Computed values

compound	space group	system	theory	remark	result
orthorhombic ordered CsKTe0.5Se0.5	Imma	-	PBE0	-	computed band gap 3.47 eV
Al3 Ni1 Sc3 Si2	-	(10-10) thin film, ~11 Å thick, indexed on the ordered crystal's axes, outermost Sc replaced by Ti	WC	-	work function 3.65 eV
orthorhombic dicopper tin trisulfide(110)	Cmc21	11.4 Å thick layer	MS1	-	electron affinity 4.60 eV
tetragonal Ag1 Cu1 Ge1 Te4 Zn1	I-4	-	HSE12	-	density of states within about 0.4 eV of the Fermi level 0.018 states/eV per atom
Nb2 Pd1 Te6	-	Ir dopant on a Nb site in a sheet, 1 in every 6 substituted	hybrid DFT (HSE06)	-	density of states within about 0.4 eV of the Fermi level 0.170 states/eV per atom
tetragonal Cs1 H4 Pd1 Rb1	I-4m2	-	SevenNet-l3i5 (machine-learned potential)	-	transverse speed of sound in a polycrystal 1.160 km/s; elastic Debye temperature 133.5 K
hexagonal N4 Nb2 Ta1 V1(11-20)	P-6m2	4.3 Å thick layer	DFT (r2SCAN)	-	work function 3.97 eV
cubic Cs2 F6 Mn1 Zn1	Fm-3m	-	optPBE-vdW	-	computed widest gap near the Fermi level 2.415 eV; computed gap between filled and empty levels 2.415 eV
orthorhombic Ag5 Ca2 Zn5	Pmmm	neutral Ca vacancy (next to 10 Ag and 8 Zn), 24 atoms/cell	hybrid DFT (HSE06)	-	density of states within about 0.4 eV of the Fermi level 0.357 states/eV per atom
chalcopyrite CuBS2	-	Pd dopant on a Cu site, 1 in every 8 substituted	DFT (PBEsol)	-	substitution energy 1.02 eV
trigonal Ga6 In18 Sb1 Se23	P31m	-	r2SCAN+D3(BJ)	-	lattice constant a 6.885 Å; lattice constant c 33.31 Å
monoclinic Mo2 O9 Zn3	P21/m	-	DFT-LDA	doubtful: it includes the strain energy of another functional's geometry	energy of formation -2.03 eV per atom